Calculated properties

transition-state theory on r²SCAN+rVV10 predicts that (cyclopentadienyl)tris(dimethylamido)hafnium adsorbed on a full inhibitor layer of C6H6 (bound by C6H6 → C6H5* + ½ H2; 2.7 per nm²) on clean tungsten (110) surface (surface cell area 1.48 nm², p = 10 Pa) (remark: not checked against measurements; with estimated vibrations) has a base-10 logarithm of the equilibrium fractional coverage of the intact adsorbate at 250 °C, without reactions of -7.3. transition-state theory on HSE06-D3(BJ)//r²SCAN+rVV10 gives HfCl4 adsorbed on a full inhibitor layer of benzotriazole (bound by benzotriazole + OH* → C6H4N3* + H2O; 2.1 per nm²) on amorphous SiO2 with 4.1 OH per nm² (1.45 nm² cell, gas at 10 Pa) (remark: not checked against measurements; one patch of a glass that a learned potential made; the slab has a lower form; with estimated vibrations) a base-10 logarithm of the equilibrium fractional coverage of the intact adsorbate at 250 °C, without reactions of -1.8. transition-state theory on rev-vdW-DF2//r²SCAN+rVV10 predicts that H2 adsorbed on a full inhibitor layer of 2,2,6,6-tetramethyl-3,5-heptanedione (enol) (bound by Hthd → C11H19O2* + ½ H2; 1.3 per nm²) on clean copper (111) surface (surface cell area 1.48 nm², p = 10 Pa) (remark: r2SCAN+rVV10 missed its lab check on layers' densities and losses) has a base-10 logarithm of the equilibrium fractional coverage of the intact adsorbate at 250 °C, without reactions of -9.2. transition-state theory on r²SCAN+rVV10 predicts that (1,3-cyclohexadiene)(p-cymene)ruthenium adsorbed on a full inhibitor layer of acetylacetone (enol) (bound by Hacac → C5H7O2* + ½ H2; 2.5 per nm²), less one molecule per cell, on clean ruthenium (0001) surface (surface cell area 1.57 nm², p = 10 Pa) (remark: not checked against measurements; with estimated vibrations) has a base-10 logarithm of the equilibrium fractional coverage of the intact adsorbate at 250 °C, without reactions of -5.8. transition-state theory on rev-vdW-DF2//r²SCAN+rVV10 gives tetrakis(dimethylamido)molybdenum adsorbed on a full inhibitor layer of bis(dimethylamino)dimethylsilane (bound by SiMe2(NMe2)2 + H* → SiC4H12N* + C2H7N; 1.8 per nm²) on a-Al₂O₃ with a surface OH coverage of 7.2 per nm² (surface cell area 1.11 nm², p = 10 Pa) (remark: not checked against measurements; one patch of a glass that a learned potential made; the slab has a lower form; with estimated vibrations) a base-10 logarithm of the equilibrium fractional coverage of the intact adsorbate at 250 °C, without reactions of -10.2. transition-state theory on rev-vdW-DF2//r²SCAN+rVV10 gives isopropoxodimethylaluminium adsorbed on a-HfO₂ with a surface OH coverage of 6.7 per nm² (surface cell area 1.19 nm², p = 10 Pa) (remark: not checked against measurements; includes a rearrangement of the surface; one patch of a glass that a learned potential made) a base-10 logarithm of the equilibrium fractional coverage of the intact adsorbate at 250 °C, without reactions of 0.0. transition-state theory on optB88-vdW//r²SCAN+rVV10 gives MoCl5 adsorbed on a full inhibitor layer of butanethiol (bound by BuSH → C4H9S* + H*; 5.1 per nm²), less one molecule per cell, on bare C54-TiSi2(001) (1.57 nm² cell, gas at 10 Pa) (remark: not checked against measurements; the slab has a lower form; with estimated vibrations) a base-10 logarithm of the equilibrium fractional coverage of the intact adsorbate at 400 °C, without reactions of -0.4. transition-state theory on ωB97M-V//r²SCAN+rVV10 gives dicarbonyl(methylcyclopentadienyl)(nitrosyl)molybdenum adsorbed on β-Si₃N₄(0001) with 6.0 × 10¹⁴ cm⁻² OH and 6.0 × 10¹⁴ cm⁻² NH (surface cell area 1.50 nm², p = 10 Pa) (remark: not checked against measurements; the slab has a lower form) a base-10 logarithm of the equilibrium fractional coverage of the intact adsorbate at 250 °C, without reactions of -6.2.